DFT results

crystal; space group; system; method; remark; result
HfSiO4; I41/amd; Ni on Hf's site, net spin 3 μB at charge -1 and 2 μB at charge -2; HSE06 + one-dimensional multiphonon theory; "a real capture probably passes through an excited state; other routes probably dominate; such values missed their lab check badly, and real capture can be far faster"; "direct multiphonon capture cross-section at 300 K (hole capture at charge -2) 8.2e-20 cm²; direct multiphonon capture cross-section at 150 K (hole capture at charge -2) 9.1e-20 cm²; direct multiphonon capture cross-section at 450 K (hole capture at charge -2) 1e-19 cm²; direct multiphonon capture coefficient at 300 K (hole capture at charge -2) 5.1e-13 cm³/s; activation energy of the capture cross-section near 300 K (hole capture at charge -2) 0.01 eV"
clean Ge(100)-p(2×2) surface with asymmetric dimers; -; "C atom (bonded to 3 H and C; one of 2 alike) of intact adsorbed acetylacetone (enol), coverage = 0.78/nm2"; PBEsol ΔSCF on r2SCAN+rVV10 geometries; not checked against measurements; core-level C 1s binding-energy shift (relative to C bonded to 3 H and C in gaseous Hacac, a mean over 2 such atoms) -1.56 eV
amorphous SiO₂ surface model (OH coverage = 4.1 nm⁻²); -; "band of the Hf-N stretch of N bonded to two C and Hf (the highest in wavenumber of 3 such; one mode per cell) at the reacting site after the step O-H* + Hf(NEtMe)4 → O-Hf(NEtMe)3* + HNEtMe, 1.5 nm² surface cell"; rev-vdW-DF2; "such values missed their lab check in r2SCAN+rVV10; one small patch, and a learned potential made the glass; the product may have lower forms"; harmonic wavenumber 562 cm-1
reaction Ir(cod)(Cp)* → Ir(cyclo[CCHCHCHCH])(cod)* + H* on Ir(111) precovered with 5.6 CO per nm²; -; 1.61 nm² cell, cod: 1,5-cyclooctadiene; harmonic transition-state theory on optB88-vdW//rev-vdW-DF2; "the same calculation in rev-vdW-DF2 missed its lab check on clean surfaces' barriers; the barrier may be too low, as DFT didn't follow the whole path; may be too fast, as any rise to the separated fragments isn't counted"; "log10 of the forward rate constant in s⁻¹ (200 °C) 12.9; log10 of the forward rate constant in s⁻¹ (300 °C) 12.9; log10 of the forward rate constant in s⁻¹ (400 °C) 12.8"
atomic Cl on the Si-terminated C49-TiSi2(021) surface; -; axes a < c < b, 1.2 Cl atoms/nm², most stable site; rev-vdW-DF2; "this method missed its lab check on pure metals; the real surface would probably be partly covered by its own adatoms"; adsorption energy (Cl taken from gaseous HCl minus ½ H2, negative if exothermic) -1.43 eV
InP; F4̄3m, No. 216; P PKA, E_PKA = 17.2 eV, one run, T = 0 K, 144 atoms, CN = 4 (In), initial velocity ≈3° off [110] and 33° off the PKA→bonded neighbor vector, impact parameter b = 0.2 Å to P 4.2 Å ahead; PBEsol on r2SCAN geometries; not checked against measurements; potential energy over the perfect crystal's (at the trajectory's highest frame) 11.66 eV
amorphous InGaZnO₄ cooled from the melt at 3 K/ps; -; "Zn atom (neighbours O at 2.05, 2.07, 2.15, 2.20 and 2.46 Å; nearest metal Ga at 2.77 Å; 3.36 Å from the defect) at an O vacancy holding one H (charge 0; as H on metal; the missing O was bonded to 2 In and 1 Ga; nearest metals Ga at 1.7 Å, In at 2.0 Å, In at 2.4 Å, Ga at 3.3 Å and Zn at 3.4 Å)"; DFT (r2SCAN); "a learned potential made the glass; it may ionize in a larger cell; this form is never the stable one in HSE06"; "net s spin on the atom (in its PAW sphere) 0.035 electrons; net p spin on the atom (in its PAW sphere) 0.028 electrons; net d spin on the atom (in its PAW sphere) 0.017 electrons"
TiN(111) with a full NH adlayer extending the nitrogen sublattice; -; "C atom (bonded to 2 H, C and Al; one of 3 alike) of intact adsorbed AlEt3, coverage = 1.08/nm2"; r2SCAN ΔSCF on r2SCAN+rVV10 geometries; "its lab check passed, but had no case like this; an idealized termination; the hole is probably overscreened in this small cell"; core-level C 1s binding energy (from the Fermi level, calibrated to one measured line) 283.77 eV
non-crystalline In-Zn oxide of metal composition In:Zn = 1:5; -; "O atom (bonded to 4 Zn; 2.82 Å from the defect) at interstitial H (charge -1; as a hydroxyl; nearest metals Zn at 2.2 Å, Zn at 2.3 Å, Zn at 2.4 Å, Zn at 2.4 Å and Zn at 2.5 Å)"; LAK on r2SCAN geometries; "such values missed their lab check; a learned potential made the glass; metals trap two of the electrons, and in HSE06 such forms are almost never as stable as charge +1; includes a lasting rearrangement of the glass"; quadrupole coupling C_Q of ¹⁷O -2.89 MHz
a shorted capacitor of wurtzite Al0.86B0.14N (0001) between N-ended MoN(0001) electrodes; -; 8 cation planes thick, ordered alloy with zigzag chains of the rarer cation, NiAs-type MoN strained to fit the film, abrupt single-domain model; PBEsol on r2SCAN+rVV10 geometries; "not checked against measurements; the electrode is strained by up to 6.4%; an electrode reconstructed; sensitive to spin"; out-of-plane electric field in the film (negative if it opposes the polarization) -7.9 MV/cm
HfZrO4; Pc; Al on Hf's site next to N on O's site, polar orthorhombic phase, Hf and Zr in alternate (001) planes, charge +1, spin 1/2, on the O site with 2 Hf and 1 Zr at a mean 2.11 Å, about C1 symmetry, nucleus: O with 1 N at 1.40 Å, 1 Hf at 2.15 Å and 1 Zr at 2.29 Å, 1.4 Å from the atom with the most spin; r2SCAN on HSE06 geometries; -; "quadrupole coupling eQVzz/h of ¹⁷O -11.7 MHz; net spin on the atom (in its Voronoi cell) 0.102 electrons"
hydrogenated amorphous silicon carbonitride (SiCN:H) with 21% H (modelled as Si46N32C26H28); -; reaction Si-H + HBr → Si-Br + H2 of one molecule with one Si-H bond, at one 1.49 Å bond picked as typical, with the attacked Si bonded to 1 H, 1 N and 2 C, and the leaving H to 1 Si, in the product; r2SCAN+rVV10; the glass is a bond-switching model; distance from the attacked Si to the molecule's Br 2.22 Å